Computed values

* bare Ru(0001) slab, HfCl4 adsorbed on a full inhibitor layer of acetic acid (bound by AcOH → C2H3O2* + ½ H2; 7.6 per nm²), less one molecule per cell,, 1.57 nm² surface unit cell: r2SCAN+rVV10 (remark: the inhibitors move aside, over an unknown barrier) shortest distance from the molecule's Cl to the surface's Ru 2.45 Å, nearest-neighbor distance from the molecule's Hf to inhibitor O 2.00 Å, height of the precursor Hf atom above the topmost heavy atom of the undisturbed layer 0.1 Å, net Bader charge of the adsorbed molecule 0.01 e